Simulation summary

1. AlN, (Sc_Al–Si_Al) defect complex, charge 0, spin 1/2, about C1 symmetry, nucleus: Al with 4 N at 1.86 to 1.91 Å, 5.29 Å from the atom with the most spin: r2SCAN on HSE06 geometries quadrupole coupling constant CQ(²⁷Al) 2.22 MHz, N↑ − N↓ in the atom's Voronoi cell 0.012 electrons
2. alpha-Al2O3 (R-3c), (Hf_Al–La_Al) defect complex, charge +2, spin 1/2, about C1 symmetry, nucleus: Al with 6 O at 1.78 to 2.03 Å, 1.97 Å from the atom with the most spin: HSE06 quadrupole coupling constant CQ(²⁷Al) 5.34 MHz, nuclear quadrupole coupling asymmetry η 0.83, N↑ − N↓ in the atom's Voronoi cell -0.007 electrons, net s-electron spin within the atom's projector augmented-wave sphere -0.002 electrons, Np↑ − Np↓ in the atom's PAW sphere -0.003 electrons, atomic d spin population ρd (PAW sphere) -0.002 electrons
3. cubic Y2O3, (Al_Y–V_O) defect complex, charge +1, spin 1/2, on the Y site with 6 O at a mean 2.28 Å, about C1 symmetry, nucleus: Al with 4 O at 1.83 to 1.88 Å, part of the defect, 3.72 Å from the atom with the most spin: HSE06 quadrupole coupling constant CQ(²⁷Al) 3.60 MHz, nuclear quadrupole coupling asymmetry η 0.64, N↑ − N↓ in the atom's Voronoi cell 0.026 electrons, net s-electron spin within the atom's projector augmented-wave sphere -0.001 electrons, atomic d spin population ρd (PAW sphere) 0.001 electrons